Computed values

| Crystal | Case | Method | Remark | Shortest bond from adsorbate C to surface Ir [Å] | Shortest bond from adsorbate O to surface Ir [Å] | Longest C-C bond length within the adsorbate [Å] | Longest Ir-O bond length within the adsorbate [Å] | Longest C-O bond length within the adsorbate [Å] |
|---|---|---|---|---|---|---|---|---|
| Ir(acac)3 adsorbed on Ir(211) precovered with 5.5 NH per nm² | 1.82 nm² cell, acac: acetylacetonate | rev-vdW-DF2 | the layer rearranges into a higher form than its reference, and a lower one may exist; the search may have missed a lower arrangement of the layer | 2.14 | 2.11 | 1.51 | 2.04 | 1.42 |